DFT results

1. alpha-PbF2 (space group Pnma, orthorhombic), In replacing Pb, 1 of 8 replaced: DFT-PBEsol substitutional energy 1.3 eV
2. fcc Mg, substitutional Au dopant, 1 of 27 replaced: PET-OMAD-S (machine-learned potential) substitutional energy -1.1 eV
3. MoB2 (space group P63/mmc, hexagonal), S replacing B (site 2 of 3), 1 of 32 replaced: MACE-MPA-0 (machine-learned potential) substitutional energy 4.4 eV
4. CoNiSi4 (space group P4/mmm), Ge substituting for Si, under -1% of biaxial strain in the (001) plane, 1 in 16: PET-OMat-S (machine-learned potential) substitutional energy 0.6 eV